Computed values

Formula & Symmetry & Case & Functional & Remark & ¹⁷O A-tensor eigenvalue of smallest magnitude [MHz] & ¹⁷O A-tensor eigenvalue of intermediate magnitude [MHz] & ¹⁷O HFC principal value A$_{ii}$ (greatest in magnitude) [MHz] & Core spin-polarisation contribution to A$_{iso}$(¹⁷O) [MHz] \\
\hline
alpha-Al$_2$O$_3$ & R$\bar{3}$c & Co atom occupying an Al lattice site, charge -2, spin 1, about C3 symmetry, nucleus: O with 3 Al at 1.78 to 1.90 Å and 1 Co at 2.18 Å, 2.18 Å from the atom with the most spin, mean of 3 alike & HSE06 & - & -15.3 & -15.4 & -24.0 & 1.33 \\
ZrSiO4 & I41/amd & P on Si's site, charge -2, spin 1/2, about C1 symmetry, nucleus: O with 2 Zr at 1.92 to 2.02 Å, 2.67 Å from the atom with the most spin & HSE06 & this charge is never the stable one & -24.6 & -24.9 & -31.4 & 1.06 \\